Simulation summary

ZnHgS2 (P4/mmm) by DFT (PBE) -> near-Fermi-level density of states (DOS, window half-width ≈ 0.2 eV) 0.269 states/eV per atom, mean Fermi speed 6.304 10⁵ m/s
tantalum disilicide (I4/mmm, tetragonal) by DFT (r2SCAN) -> near-Fermi-level density of states (DOS, window half-width ≈ 0.2 eV) 0.264 states/eV per atom